DFT results

Formula & Space group & Case & Method & Remark & Surface energy γ [J/m2] \\
\hline
Zr5N4 & No. 87 & (3 1 0) face & r²SCAN & - & 1.65 \\
Mo2NbO6 & No. 136 & (1 0 1) face & GGA-PBEsol & - & 1.64 \\
Ag24OS7F8 & No. 146 & (01-12) face & r²SCAN & - & 0.30 \\
Ti2GeSi & P21/m & (012) surface & r²SCAN & - & 1.36 \\
AuSi15B8P8 & No. 5 & (2 2 1) face & r²SCAN & - & 1.54 \\
FeB-type PtNd & - & (1 0 2) face & r²SCAN & - & 1.12 \\
Zn3Ni12Cr & No. 123 & (0 0 1) face & r²SCAN & - & 2.19 \\
tetragonal double perovskite GaSr2SbO6 & - & (1 0 3) face & r²SCAN & may be polar & 1.39 \\
orthorhombic TiBaO3 & - & (2 1 1) face & r2SCAN+rVV10 & - & 1.40 \\
Ga3Mn2 & No. 65 & (1 5 0) face & r²SCAN & - & 0.99 \\
AgSbSe2 & No. 62 & (0 1 5) face & r2SCAN+rVV10 & - & 0.34 \\
AlLa3O & No. 221 & (1 0 0) face & r2SCAN+rVV10 & - & 1.05 \\
BiPbTl3 & No. 12 & (1 0 2) face & r2SCAN+rVV10 & - & 0.44 \\
ordered Mg0.5Hg0.25Zn0.25Se0.0625S0.9375 & No. 8 & (5 1 -1) face & r²SCAN & - & 0.52 \\
Al8Ir2V & No. 71 & (1 0 0) face & r²SCAN & - & 1.87 \\
PdNi7Si8 & No. 2 & (2 0 -1) face, no spin & r²SCAN & - & 1.79 \\
Mo4Ta3Ti2 & No. 139 & (1 0 5) face & r²SCAN & - & 2.65 \\
ordered Ge0.5Si0.5S2 & No. 82 & (0 0 1) face & r2SCAN+rVV10 & - & 0.74 \\
PbSi7N10 & No. 7 & (1 0 0) face & r²SCAN & may be polar & 2.09 \\
Al8In3FeSb12 & No. 1 & (2 3 1) face & r2SCAN+rVV10 & - & 0.71 \\
Mg2Zr5O12 & P1 & (02-1) surface & r²SCAN & - & 1.15 \\
pseudowollastonite-type YSiO2N & No. 15 & (1 1 3) face & r²SCAN & may be polar & 1.50 \\
AlTm2Si2 & No. 71 & (0 1 0) face & r²SCAN & - & 1.32 \\
PrInO3 & P63cm & (11-20) surface & r²SCAN & - & 0.88 \\
Rh3SnBi2 & Cmcm & (010) surface & r²SCAN & - & 1.02 \\
ordered Ga0.2Al0.8Sb & No. 44 & (0 1 0) face & r²SCAN & - & 0.60 \\
CuAl5 & P4/mmm & (102) surface & r2SCAN+rVV10 & - & 1.15 \\
CdEu3O & No. 221 & (1 1 0) face & r²SCAN & - & 0.73 \\
TaIn7Se20 & No. 1 & (1 0 0) face & r2SCAN+rVV10 & - & 0.20 \\
Ti2Ba3O7 & No. 139 & (0 0 1) face & r²SCAN & - & 0.40 \\
Ni2MgSb & No. 194 & (21-30) face, no spin & r²SCAN & - & 1.31 \\
PtZrGe2 & No. 129 & (1 1 2) face & r²SCAN & - & 1.33 \\